| compound | symmetry | case | functional | remark | result |
|---|---|---|---|---|---|
| K6Au4BrCl | I4/mmm | - | BEEF-vdW | - | volume 33.5 A^3/atom |
| Sr2CaPd3Si6 | C2/m | on the lattice of Sr2CaNi3Si6 | r²SCAN | without LO-TO splitting | highest phonon wavenumber at q = 0 (without LO–TO splitting) 406 1/cm |
| trigonal BaSr$_2$CoSi$_2$O$_8$ | #164 | - | HSE06 | - | formation enthalpy -2.89 eV per atom |
| cubic ordered LiTa$_{0.75}$Nb$_{0.25}$O$_3$ | #229 | - | PBEsol | without LO-TO splitting | highest phonon wavenumber at q = 0 (without LO–TO splitting) 954 1/cm |